Calculated properties

RPBE ΔSCF on r2SCAN+rVV10 geometries predicts that a C atom (bonded to O and 2 C, and to Cu of the surface; C-O 1.44 Å, C-C 1.47 to 1.52 Å, C-surface Cu 2.05 Å) of intact adsorbed hexafluoroacetylacetone (enol) on pristine Cu(111) (coverage 1.14 per nm²) (remark: not checked against measurements) has a core-level C 1s binding-energy shift (relative to C bonded to O and 2 C in gaseous Hhfac, 1.31, 1.36 and 1.52 Å from its heavy neighbours, after adding the adsorbate-free surface's work function) of -4.05 eV. scalar-relativistic r2SCAN predicts that an isolated neutral As–Y atom pair (lowest electronic state found, positive if the Y end is positive) has a permanent dipole moment (PDM) at R = 0.3 Å of -0.52 D, a permanent dipole moment (PDM) at R = 0.35 Å of -3.77 D, a permanent dipole moment (PDM) at R = 0.4 Å of 2.30 D, a permanent dipole moment (PDM) at R = 0.45 Å of 2.47 D, a permanent dipole moment (PDM) at R = 0.5 Å of 2.08 D and a permanent dipole moment (PDM) at R = 0.6 Å of 3.18 D. ωB97M-V//r2SCAN+rVV10 predicts that the reaction O-H* + RuCpEt(CO)2 → O-RuEt(CO)2* + CpH (RuCpEt(CO)2 = dicarbonyl(cyclopentadienyl)(ethyl)ruthenium) on non-crystalline HfO2 with 6.7 surface OH groups per square nanometer (1.19 nm² cell) (remark: r2SCAN+rVV10 missed its lab check on barriers; a higher saddle may lie on the way; one patch of a glass that a learned potential made) has an activation energy from the adsorbed state of 1.77 eV and a transition-state energy relative to the separated reactants of 0.67 eV. rev-vdW-DF2 predicts that Ni adatom on free-standing monolayer phosphorene (remark: the same atoms are lower as another defect; such values missed their lab check) has a (0/-) thermodynamic transition level above the valence band edge of 1.43 eV, a (0/-) thermodynamic transition level below the conduction band edge of -0.65 eV and a (0/-1) charge transition level relative to the vacuum level of -3.72 eV.